First-principles data

Q: What does HSE06 hybrid DFT give for 4H-tin diselenide?
A: The calculated smallest direct gap is 1.129 eV.
Measurements on SnSe2 (phase not stated) find a smallest direct gap of 1.97 eV (single crystal, 77 K, allowed direct transitions, n-type, optical absorption).

Q: What does revPBE give for K2NbO6Sb (space group Fm-3m)?
A: The calculated smallest direct gap is 2.109 eV.